Simulation summary

WOF₄ (tungsten oxytetrafluoride) in P1̄
functional: PBE+U
remark: it relaxed far from the starting structure
enthalpy of formation: -2.81 eV per atom
experiment: WOF4 (C2/m): formation enthalpy = -1414.5 kJ/mol (298 K)

calcite-type iron borate
functional: DFT (PBEsol)
frequency of the highest optical mode at Γ with LO–TO splitting: 1258 cm⁻¹